When an O atom (bonded to 3 Ga; 2.46 Å from the defect) at an O vacancy holding two H (charge 0; as two H on metals; the missing O was bonded to 3 Ga; nearest metals Ga at 2.0 Å, Ga at 2.1 Å, Ga at 2.5 Å, Ga at 3.4 Å and In at 3.5 Å) in amorphous In-Ga oxide (In:Ga = 1:5) is calculated with HSE06 on r²SCAN geometries (remark: such values missed their lab check; a learned potential made the glass), the NQCC C_Q for ¹⁷O is 5.23 MHz.
When an O atom (bonded to 4 In; 2.70 Å from the defect) at an O vacancy (charge 0; the missing O was bonded to 2 In and 2 Zn; nearest metals In at 1.6 Å, Zn at 1.9 Å, In at 2.2 Å, Zn at 2.7 Å and In at 3.8 Å) in amorphous In-Zn oxide (In:Zn = 5:1) is calculated with LAK on r²SCAN geometries (remark: such values missed their lab check; a learned potential made the glass; it may ionize in a larger cell), the NQCC C_Q for ¹⁷O is 2.01 MHz.